Y₃AgZn₂(110) surface (P4/mmm, #123), d_slab = 10.0 Å by HISS (remark: doubtful: it includes the strain energy of another functional's geometry) => γ_surf 1.2 J m-2
RuRh₄(101̄1) surface (R3̄m, #166), d_slab = 9.2 Å by DFT (PBEsol) => γ_surf 2.9 J m-2
Mo₂Ru₃Ni(112̄0) surface (P6̄m2, #187), d_slab = 8.2 Å by MACE-MPA-0 (machine-learned potential) => γ_surf 2.7 J m-2
ytterbium dodecaboride (YbB₁₂) (Fm3̄m, #225), (001) face, d_slab = 3.7 Å by r²SCAN+SOC (remark: doubtful: it includes the strain energy of another functional's geometry) => γ_surf 3.8 J m-2